First-principles data

a free-standing (001) film of 6 cation layers cut from polar orthorhombic (Pca21) HfO2, polar axis c, at -3% biaxial strain, bare, faces named by its polarization as cut by one-shot HSE06 on r2SCAN+rVV10 orbitals and geometries (remark: not checked against measurements) => energy of the equally strained crystal that it was cut from relative to the bulk monoclinic (P21/c) phase without strain 175.8 meV per cation